(010)-oriented monoclinic iron(II) pyrophosphate surface (space group P2₁/c, #14), 4.9 Å thick film | r2SCAN+rVV10 | max. atomic spin moment m_s: 3.504 μ_B
GeSiO4 (space group Cmmm), (010) surface, 9.2 Å film | PET-OMat-S (machine-learned potential) | E_surf: 1.0 J/m^2
TaNi4Ga (space group C2/m), (100) surface, 4.2 Å film | r2SCAN meta-GGA | average nearest-neighbor distance ⟨d_NN⟩: 2.404 Å | distance between the top and bottom atomic planes of the slab: 2.458 Å | minimum atomic pair distance r_min: 2.346 Å
(100)-oriented tetragonal SnHg₃S₄ surface (space group I-42m, #121), 6.0 Å thick film | HSE06 hybrid DFT (remark: doubtful: it includes the strain energy of another functional's geometry) | E_surf: 0.1 J/m^2
(10-10)-oriented trigonal Ag₂Cr₂TiSe₆ surface (space group P-31m, #162), 10.8 Å thick film | DFT (PBEsol) | theoretical E_gap: 0.0 eV
phi-AgIn₂, Ti_In defect, 1-in-16 replacement | r2SCAN meta-GGA | electronic DOS in a window of about ±0.4 eV centered on the Fermi energy: 0.439 states/eV per atom | spin polarization near the Fermi level: 11.57 % | total spin magnetic moment of the cell: 1.735 μ_B | max. atomic spin moment m_s: 1.506 μ_B
(010)-oriented monoclinic CsMgTlTe₂ surface (space group C2/m, #12), 9.4 Å thick film | PET-MAD-S 1.6+D3(BJ) (machine-learned potential) | E_surf: 0.4 J/m^2
tetragonal Cu₈In (space group I4/mmm, #139) | DFT (PBEsol) | electronic DOS in a window of about ±0.2 eV centered on the Fermi energy: 0.319 states/eV per atom | G_Hill: 48.01 GPa | isotropic Young's modulus in the Voigt–Reuss–Hill (VRH) scheme: 130.1 GPa | C11: 231.7 GPa | C12: 86.68 GPa | C13: 131.2 GPa